DFT results

transition state of the gas-phase protolysis Pt(CH3)2(NH2)Cp + NH3 → Pt(CH3)(NH2)2Cp + CH4, on the singlet surface
functional: ωB97X-D3(BJ)
Pt-C distance (breaking bond): 2.33 Å
Pt-C Mayer bond order (breaking bond): 0.44
H-N distance (breaking bond): 1.41 Å
H-N Mayer bond order (breaking bond): 0.30
Pt-N distance (forming bond): 2.08 Å
Pt-N Mayer bond order (forming bond): 0.65

reactant complex of the gas-phase protolysis Pt(MeCp)(CH3)2F + HF → Pt(MeCp)(CH3)F2 + CH4, spin multiplicity 1
functional: ωB97X-D3(BJ)
Pt-C distance (bond that the reaction breaks): 2.05 Å
Pt-C Mayer bond order (bond that the reaction breaks): 0.92
H-F distance (bond that the reaction breaks): 0.98 Å
H-F Mayer bond order (bond that the reaction breaks): 0.83
Pt-F distance (bond that the reaction forms): 3.52 Å
Pt-F Mayer bond order (bond that the reaction forms): 0.05

the transition state of the gas-phase protolysis Pt(MeCp)(CH3)3 + (CH3)2NNH2 → Pt(CH3N(CH3)NH)(MeCp)(CH3)2 + CH4, singlet path
functional: ωB97X-D3(BJ)
Pt-C distance (breaking bond): 2.34 Å
Pt-C Mayer bond order (breaking bond): 0.46
H-N distance (breaking bond): 1.30 Å
H-N Mayer bond order (breaking bond): 0.36
Pt-N distance (forming bond): 2.14 Å
Pt-N Mayer bond order (forming bond): 0.61

activated complex of the gas-phase ligand exchange Pt(CH3)2(CO)2 + SiH3N(CH3)2 → Pt(N(CH3)2)(CH3)(CO)2 + SiH3CH3, on the singlet surface
functional: ωB97X-D3(BJ)
Pt-C distance (breaking bond): 2.48 Å
Pt-C Mayer bond order (breaking bond): 0.35
Si-N distance (breaking bond): 1.85 Å
Si-N Mayer bond order (breaking bond): 0.71
Pt-N distance (forming bond): 2.18 Å
Pt-N Mayer bond order (forming bond): 0.32

pre-reaction complex of the gas-phase insertion Pt(CH3)2(CO)2 + SiHCl → Pt(SiHClCH3)(CH3)(CO)2, spin multiplicity 1
functional: ωB97X-D3(BJ)
Pt-C distance (bond that the reaction breaks): 2.08 Å
Pt-C Mayer bond order (bond that the reaction breaks): 0.88
Pt-Si distance (bond that the reaction forms): 2.48 Å
Pt-Si Mayer bond order (bond that the reaction forms): 0.59
Si-C distance (bond that the reaction forms): 3.04 Å
Si-C Mayer bond order (bond that the reaction forms): 0.09